Simulation summary

Within r²SCAN, CoFeS2 in Aem2 is found to have a site-averaged Co spin moment (incl. induced contributions) of 1.94 μB and a site-averaged Fe spin moment (incl. induced contributions) of 3.47 μB.

Within r²SCAN, monoclinic MnCl6F2 in C2/m is found to have a site-averaged Mn spin moment (incl. induced contributions) of 3.76 μB.

tetragonal HfMnAl5 in P4/mmm was studied in r²SCAN, where its site-averaged Mn spin moment (incl. induced contributions) equals 2.08 μB.

monoclinic In2NbCl6 in P21/c was studied in r2SCAN+rVV10, where its site-averaged Nb spin moment (incl. induced contributions) equals 1 μB.